First-principles data

| formula | symmetry | system | functional | remark | result | experiment |
|---|---|---|---|---|---|---|
| V3GaO8 | P1 | - | DFT-LDA | - | largest local spin magnetic moment μ_spin 0.988 μB | - |
| Rb2Cu2Mn2TeS3 | C2 | - | r²SCAN | not the ground state | largest local spin magnetic moment μ_spin 4.278 μB; energy relative to the composition-weighted average of RbCuMnTe2 and RbCuMnS2 in their I-4m2 forms 20.16 meV per atom | - |
| LaMnO3 | Pnma | - | GGA-PBEsol | doubtful: the moment doesn't fit the electron count, so bands are partly filled on this k-mesh | largest local spin magnetic moment μ_spin 3.255 μB | ordered moment = 3.7 μB (orthorhombic, for Mn, 4.2 K) |
| CsFeMo2O8 | P-3m1 | - | SOGGA | not the ground state | largest local spin magnetic moment μ_spin 3.981 μB | - |
| CrAlF6(11-20) slab | R-3 | d_slab = 7.4 Å | r²SCAN | - | largest local spin magnetic moment μ_spin 2.541 μB | - |
| KHoS2 | R-3m | - | HSE | not the ground state; doubtful: the run may have ended in a false, metastable or unconverged electronic or spin state | largest local spin magnetic moment μ_spin 3.922 μB | - |
| Al4GeSiO10 | Amm2 | neutral Al vacancy (site 1 of 2), 48-atom cell | GGA-PBEsol | - | largest local spin magnetic moment μ_spin 0.428 μB | - |
| RbGd2CuS4 | Cmcm | - | GGA-PBEsol | - | largest local spin magnetic moment μ_spin 6.900 μB | - |
| RbCrSe2(11-20) slab | P-3m1 | d_slab = 3.8 Å | GGA-PBEsol | - | largest local spin magnetic moment μ_spin 2.688 μB | - |
| Cs2RuCl6 | Fm-3m | (110) surface, 14.3 Å film | GGA-PBEsol | - | largest local spin magnetic moment μ_spin 1.346 μB | - |
| KGdS2 | R-3m | - | r²SCAN | - | largest local spin magnetic moment μ_spin 7.003 μB | - |
| FrMnBr3(10-10) slab | P6_3/mmc | d_slab = 6.6 Å | r²SCAN | not the ground state | largest local spin magnetic moment μ_spin 4.595 μB | - |